With DFT (PBEsol), we obtain for the band of the C-C stretch of CH bonded to two C and Ru (mixed with the bend of CH bonded to two C and Ru; 2 modes per cell) at the reacting site after the step N-H* + Ru(EtCp)(dmpd) → N-Ru(EtCp)* + Hdmpd (dmpd = 2,4-dimethylpentadienyl) on (0001) surface of β-Si3N4 bearing 6.0 NH2 and 6.0 NH per square nanometer (computational cell 1.5 nm² in area) (remark: the product may have lower forms) a mean internuclear distance r of the bonds taking part in the stretch of 1.440 angstrom. With r2SCAN+rVV10, we obtain for the band of the bend of OH bonded to two Ir (mixed with the bend of CH bonded to two C and Ru; the lower in wavenumber of 2 such; one mode per cell) at the reacting site after the step RuCp2 → C10H9Ru* + H* (RuCp2 dissociates at a C-H bond of a ring) on Ir(111), with a quarter layer of O in fcc hollows (2×2) (computational cell 1.0 nm² in area) (remark: such values missed their lab check in r2SCAN+rVV10; the product may have lower forms) a harmonic wavenumber of 790 cm-1 and a harmonic wavenumber after deuteration (H → D) of 591 cm-1.